Relaxed structures from a DFT study of an O vacancy in amorphous InGaZnO4 (cooled at 270 K/ps)

They can include metastable forms and reference structures, such as a clean host or a free molecule. Learned potentials proposed many of the starting structures, and made any amorphous part.

A periodic cell (Ga24In24O95Zn24, charge +2), relaxed in HSE06:
167
Lattice="13.0541 0 0 0 13.0541 0 0 0 13.0541" pbc="T T T"
O 12.776 6.829 0.071
O 11.184 4.159 0.172
O 9.764 1.891 0.265
O 4.277 11.791 0.325
In 4.749 6.764 0.405
O 10.015 11.704 0.483
O 7.228 10.202 0.686
O 9.8 8.145 0.788
O 13.034 2.122 0.995
Zn 3.794 3.396 1
Zn 6.728 4.532 0.986
In 2.487 12.72 1.083
Ga 11.251 2.575 1.245
O 0.235 12.011 1.228
O 2.193 9.788 1.257
Zn 9.387 0.267 1.357
O 8.745 4.826 1.377
O 4.735 9.178 1.407
Ga 0.448 10.115 1.423
In 9.158 10.053 1.364
Zn 6.607 1.599 1.591
O 3.046 1.603 1.774
O 6.203 6.206 1.815
O 3.021 6.896 1.779
Zn 12.058 7.352 1.79
Zn 9.306 6.619 1.942
In 5.635 11.028 1.895
O 5.671 3.238 1.988
O 0.533 4.727 1.963
Ga 3.2 8.658 2.316
O 5.7 0.047 2.418
O 11.001 0.622 2.525
O 12.619 9.002 2.533
O 8.217 1.164 2.613
In 1.385 2.632 2.561
Ga 2.011 5.696 2.665
O 2.983 4.15 2.757
Ga 12.562 12.838 2.772
O 10.991 3.261 2.954
O 11 6.365 3.035
O 2.98 12.03 2.954
Zn 9.178 4.169 3.13
O 9.769 10.022 3.298
Zn 4.039 0.571 3.425
Zn 4.737 3.786 3.601
Ga 6.648 6.355 3.559
O 0.724 0.864 3.684
In 12.323 4.782 3.718
O 8.467 6.117 3.749
O 6.752 10.889 3.696
O 0.892 6.274 4.027
O 12.863 11.473 3.974
In 9.91 1.451 4.142
O 3.128 8.457 4.119
In 6.94 0.085 4.17
In 11.734 9.766 4.241
O 6.193 7.976 4.257
Zn 1.655 12.157 4.306
O 0.774 3.365 4.606
O 5.356 5.378 4.554
O 3.895 2.263 4.669
Ga 8.981 10.903 4.723
O 8.886 12.702 4.662
O 9.033 3.214 4.75
Ga 6.38 9.642 5.003
In 10.037 6.583 5.111
O 5.091 12.911 5.164
In 4.503 7.312 5.301
Zn 13.031 1.686 5.371
Zn 2.753 9.857 5.445
Ga 1.415 7.14 5.538
O 11.274 8.21 5.537
O 6.808 1.921 5.639
O 11.355 5.026 5.554
O 1.059 8.931 5.742
O 10.543 10.692 5.809
O 11.23 1.371 5.886
In 2.434 3.158 5.948
O 7.941 9.939 5.91
Ga 5.062 1.574 6.033
O 4.791 9.46 6.029
O 2.464 11.681 5.982
O 2.917 6.202 6.119
Ga 8.001 3.202 6.228
Zn 5.333 4.86 6.563
Zn 10.841 12.371 6.6
O 7.208 4.714 6.776
O 9.099 7.229 6.829
Zn 9.558 9.123 6.811
Zn 4.306 11.947 6.837
O 1.351 1.465 6.891
Zn 12.594 8.567 6.865
O 4.288 3.322 7.075
In 12.484 4.841 7.196
O 0.5 6.705 7.237
O 5.455 6.842 7.207
O 9.306 0.329 7.288
Zn 1.151 12.488 7.259
O 4.683 0.687 7.609
O 1.347 4.038 7.564
Ga 10.498 1.754 7.682
O 9.185 3.102 7.758
In 7.482 6.533 7.839
O 12.336 12.494 7.804
Zn 2.465 5.724 7.965
In 5.056 8.806 8.101
O 4.991 10.868 8.342
O 12.055 2.908 8.367
Ga 1.02 2.337 8.577
O 12.717 9.147 8.671
O 9.75 9.8 8.705
O 2.008 11.612 8.719
O 3.165 8.374 8.837
O 7.016 8.46 8.837
Zn 8.565 12.783 8.831
In 4.394 2.103 8.947
O 11.815 5.613 9.041
Zn 12.95 7.115 9.218
Ga 8.555 3.671 9.41
In 1.699 9.71 9.428
O 10.471 0.824 9.48
O 7.673 5.263 9.51
Ga 8.126 9.711 9.567
Ga 12.12 12.957 9.594
O 2.55 2.564 9.702
Ga 11.292 9.763 9.676
O 7.513 11.498 9.7
O 0.633 0.906 9.822
O 2.96 5.573 9.77
Ga 11.693 4.035 9.917
Ga 5.616 11.451 9.925
O 7.989 2.07 10.276
In 2.452 12.594 10.443
O 5.187 3.107 10.507
Zn 3.017 7.301 10.511
O 11.795 11.325 10.475
O 4.608 12.937 10.452
O 10.039 3.678 10.634
O 0.98 7.907 10.609
O 11.224 8.4 10.995
O 12.996 3.686 11.093
In 3.348 4.101 11.135
O 2.276 10.635 11.219
In 10.01 1.633 11.32
Zn 7.358 6.009 11.272
O 8.473 9.147 11.331
O 5.532 10.17 11.302
Ga 6.683 2.66 11.478
O 11.902 0.643 11.768
O 9.292 6.179 11.82
In 0.665 1.879 11.979
Ga 9.725 7.904 11.983
Ga 12.861 8.242 11.973
O 7.557 4.131 12.232
O 6.437 7.378 12.24
O 3.576 7.874 12.175
Ga 6.795 9.173 12.237
Zn 5.071 0.095 12.324
O 2.104 0.426 12.254
In 3.651 9.883 12.559
In 11.845 11.78 12.556
O 6.349 1.376 12.719
O 1.997 3.594 12.674
Ga 9.459 4.555 12.693
O 4.537 4.753 12.797
In 0.148 4.754 12.947
O 12.656 9.834 12.857
